Computed values

formula & space group & method & result & experiment \\
\hline
ScTiAs & I4/mmm & PBE & crystallographic density D_x 5.16 g/cm³; energy relative to competing phases -43 meV per atom; cohesion energy 5.12 eV/atom; density of states at the Fermi level 1.02 per eV per atom & - \\
AgP3H6 & I212121 & r2SCAN & crystallographic density D_x 2.03 g/cm³; energy relative to competing phases 34 meV per atom; cohesion energy 2.70 eV/atom & - \\
MgI2 & Pnnm, orthorhombic & r2SCAN+rVV10 & crystallographic density D_x 4.56 g/cm³; energy relative to competing phases 63 meV per atom; cohesion energy 2.73 eV/atom & MgI2 (P-3m1): density = 4.43 g/cm³ (observed density), cohesive energy = 2.52 eV per atom (heats of formation) \\
anti-Ruddlesden-Popper Ba4Sb2O & - & r2SCAN+rVV10 & crystallographic density D_x 5.35 g/cm³; energy relative to competing phases -62 meV per atom; cohesion energy 4.29 eV/atom & - \\
CoReCl6 & P-6, hexagonal & r2SCAN+U+rVV10 & crystallographic density D_x 4.31 g/cm³; energy relative to competing phases 70 meV per atom & - \\
CoICl & I2_12_12_1, orthorhombic & r2SCAN & crystallographic density D_x 3.74 g/cm³; cohesion energy 3.07 eV/atom & - \\
Ba4Cu3ScO8 & I4/mmm, tetragonal & r2SCANh & crystallographic density D_x 5.98 g/cm³ & - \\
TiBrCl & C2/m, monoclinic & r2SCAN & crystallographic density D_x 3.79 g/cm³; energy relative to competing phases -2 meV per atom; cohesion energy 4.02 eV/atom & - \\